Calculated properties

rutile tungsten dioxide | PET-MAD-S 1.6 (machine-learned potential) | bulk modulus B 276 GPa
orthorhombic Mn3STe2 [Imm2, no. 44] | PET-OMat-S (machine-learned potential) (remark: not the ground state) | bulk modulus B 31 GPa
tetragonal Si2Ti5Zn [I4/mmm, no. 139] | PET-OMAD-S (machine-learned potential) | bulk modulus B 117 GPa
monoclinic SeSnTe [C2/m, no. 12], lattice parameters set to PtSeTe values | rVV10 | bulk modulus B 104 GPa
cubic AsCoNi [F-43m, no. 216] | PET-OMat-S (machine-learned potential) | bulk modulus B 163 GPa
rhombohedral Lu2MgO6Si [R-3, no. 148] | DFT (PBEsol) | bulk modulus B 158 GPa
monoclinic Ba2SnZn2 [C2/c, no. 15] | PET-OMAD-S (machine-learned potential) | bulk modulus B 33 GPa
tetragonal GeNi2V [I4/mmm, no. 139] | PET-OMat-S (machine-learned potential) | bulk modulus B 187 GPa